Computed values

At the B3LYP-D4/C-PCM with no outer waters level, the [Ru(C$_3$H$_4$N$_2$)$_2$(OH)(H$_2$O)$_3$]2+ cation in aqueous media (octahedral, doublet, ligand bound by 2 ring N, protonated at ring N ×2; ligand, in any protonation state: pyrazole) shows a shortest bond length from Ru to the ligand's ring N of 2.010 Å, a longest bond length from Ru to the ligand's ring N of 2.036 Å, a ruthenium–hydroxide bond length of 1.928 Å, a min. Ru–water bond length of 2.117 Å and a maximum Ru–O distance to coordinated water of 2.150 Å.